Simulation summary

P-43m Cu3TaTe4(100) on Pbam PbZrO3(001) | r2SCAN+rVV10 with HSE06 band edges | valence offset (film less substrate): 0.851 eV | conduction offset (film less substrate): -1.05 eV